{"compound": "Ba₇Sr₈YO₂(O₂)₁₅", "space_group": "P1", "method": "r²SCAN", "V/N [A^3/atom]": 15.6}